Calculated properties

[r²SCAN] PtZnC4N4 (No. 132): volume = 19 Å³ per atom
[HSE] KSbTe2 (P4mm): volume = 40 Å³ per atom
[HSE03] RhNiAl2 (Cmmm) (remark: doubtful: it relaxed to a cell whose proportions differ from the given one's by over 8%): volume = 13 Å³ per atom
[SCAN] Na2InI3 (No. 71): volume = 37 Å³ per atom
[AM05] CaC4Se4 (I41/amd): volume = 27 Å³ per atom
[TM] Cs2RbGaF6 (Fm-3m): volume = 19 Å³ per atom
[HSE] Hg2Zn3S2Te3 (No. 44): volume = 27 Å³ per atom
[HISS] CdMg2S2Se (No. 160), at 4 GPa: volume = 23 Å³ per atom
[SevenNet-0+D3(BJ) (machine-learned potential)] CaTlO6I (No. 149): volume = 14 Å³ per atom
[GGA-PBEsol] HgMg4STe4 (No. 160): volume = 31 Å³ per atom
[HSE] AuLi2PSe4 (No. 121): volume = 23 Å³ per atom
[rev-vdW-DF2] Ti2VAlC2 (No. 186): volume = 12 Å³ per atom